Simulation summary

| Formula | Case | Functional | Remark | Transition level above valence band of 4H-SiC (0/-1) [eV] |
|---|---|---|---|---|
| an O vacancy with added F near the interface of SiO2 on the polar faces of 4H-SiC (model 3) | 0.8 Å into the amorphous SiO2 from interface 1, the Si face, (0001), of 4H-SiC against SiO2 | r²SCAN | one site in one model; the passivant doesn't stay bonded at the defect; the same calculation in HSE06 missed its lab check | 1.89 |